DFT results

At the r2SCAN+rVV10 level, the band of the Si-O stretch of OH bonded to Si (mixed with the motion of the slab's own bonds; one mode per cell) at the reacting site before the step O-H* + SiMe3(NMe2) → O-SiMe3* + HNMe2 on amorphous SiO2 after drying (1.4 free OH/nm², with strained, exposed Si) (1.5 nm² cell) (remark: such values missed their lab check in r2SCAN+rVV10; one small patch, and a learned potential made the glass) shows a harmonic vibrational frequency of 955 1/cm and a harmonic wavenumber with deuterium substituted for hydrogen of 933 1/cm.